Calculations on W4S3Se5 (space group Cm, No. 8) (Cm configuration, 40% heteroatomic pairs) with GFN1-xTB (tight binding) yield a volume of 18.0 Å³/atom.